melt-quenched amorphous InGaZnO4 (quench rate 3 K/ps), O atom (neighbours Ga at 1.86 Å (which has 5 O), In at 2.10 Å (5 O), In at 2.10 Å (5 O); 2.57 Å from the defect) at an O vacancy (charge 0; the missing O was bonded to 3 In and 1 Zn; nearest metals In at 1.4 Å, In at 2.0 Å, In at 2.7 Å, Zn at 2.7 Å and Ga at 3.1 Å), broadened by 1 eV, energy scale aligned to the experimental peak of ZnO by LAK with a full core hole on r2SCAN geometries (remark: such values missed their lab check; a learned potential made the glass; it may ionize in a larger cell) -> E_onset (O K-edge, σ = 0.25 Mb) 531.37 eV, centre of gravity of the oxygen K-edge X-ray absorption spectrum over 528–548 eV 538.54 eV, O K-edge XAS peak position (1st of 3 peaks) 534.1 eV, energy of the 2nd of 3 peaks in the O K-edge XANES 536.3 eV, O K-edge XANES peak position (peak 3 of 3) 538.9 eV
α-Al2O3, As_Al defect, net charge +2 e by HSE06 (partly with r2SCAN force constants) + T-matrix (remark: not checked against measurements; the defect's scattering is probably a little low; a charged defect's resonance can depend on the cell's size) -> lowest resonance frequency in phonon scattering from the phase shifts, including broad resonances 11 THz
reaction Ti(N(CH3)2)3Cp(g) + 2 SiH3Cl(g) → TiSi(s) + 3 CH3NCH2(g) + SiCl2(g) + 5/2 C2H4(g) + 2 H2(g) by rev-vdW-DF2 (remark: this method missed its lab check, putting depositions too far uphill) -> ΔE_elec of reaction 5.40 eV, reaction free energy at 200 °C with each gas at 1 bar 1.09 eV, reaction free energy at 300 °C with each gas at 1 bar 0.26 eV, reaction free energy at 400 °C with each gas at 1 bar -0.57 eV
amorphous In-Ga-Zn oxide (In:Ga:Zn = 1:2:1), O atom (bonded to 1 In and 2 Ga; 3.82 Å from the defect) at an O vacancy holding one H (charge -1; as H on metal; the missing O was bonded to 1 In, 1 Ga and 1 Zn; nearest metals Zn at 1.7 Å, Ga at 1.9 Å, In at 2.6 Å, Ga at 3.0 Å and Ga at 3.4 Å) by HSE06 on r2SCAN geometries (remark: such values missed their lab check; a learned potential made the glass; it may ionize in a larger cell; metals trap two of the electrons, and in HSE06 such forms are almost never as stable as charge +1) -> C_Q(¹⁷O) 5.95 MHz
HfO2 on Si(001), O atom (bonded to 3 Hf at 2.00 to 2.17 Å; 2.4 Å from the defect's centre; 7.1 Å into the amorphous HfO2 from the other interface) at an O vacancy (charge 0; 6.6 Å into the amorphous HfO2 from the interface) in a stack by PBEsol ΔSCF on HSE06 geometries (remark: atoms' shifts narrowly missed their lab check; one small model of the interface) -> ΔBE(O 1s) vs. the interior mean of defect-free amorphous HfO2 -0.15 eV, O 1s core-level shift in the initial-state approximation, relative to the average for atoms inside the amorphous HfO2 in the absence of the defect -0.11 eV, screening contribution to the O 1s binding-energy shift with respect to the average inside the a-HfO2 without the defect -0.04 eV
m-Hf0.5Zr0.5O2 (001) slab in vacuum (P21/c, 6 cation layers), Hf and Zr in alternate planes, 2×1 cell, bare, doped with 1 La for Hf and 1 interstitial H per 53 Å² cell, dopants in the middle layers by r2SCAN+rVV10 (remark: not checked against measurements; its sign can depend on which middle layer the dopants took) -> doping-induced shift in the vacuum-level offset (high-E_vac side minus low-E_vac side, as assigned before doping) -0.23 eV
the aqueous cleavage of the Ge-Ge bond of Ge(OH)3-GeH3 (a cluster model of germanium) by water (helped by H3PO4), 3 further explicit waters, etchant at 1 mol/L, associative path by ωB97M-V/C-PCM//B3LYP-D4 (remark: this method missed its lab check; the change with temperature is unreliable; ωB97M-V's barriers for Ge and SiGe are far above those from measured etch rates) -> log10 of the Eyring rate constant per bond (s⁻¹) at 80 °C and 1 M etchant -14.1, log10 of the Eyring rate constant per bond (s⁻¹) at 160 °C and 1 M etchant -11.2
cubic Sc2O3 (space group Ia-3), N on O's site, net spin 1 μB at charge +2 and 0 μB at charge +1 by DD-r2SCAN (remark: such values missed their lab check) -> structural relaxation energy of the q = +2 state from the atomic positions of the q = +1 state 1.40 eV, mean number of phonons emitted (Huang–Rhys factor) on relaxing in charge state +2 from the charge +1 geometry 22, effective phonon energy at charge +2, +2/+1 configuration coordinate 60 meV, structural relaxation energy of the q = +1 state from the atomic positions of the q = +2 state 1.35 eV, mean number of phonons emitted (Huang–Rhys factor) on relaxing in charge state +1 from the charge +2 geometry 23, effective phonon energy at charge +1, +2/+1 configuration coordinate 54 meV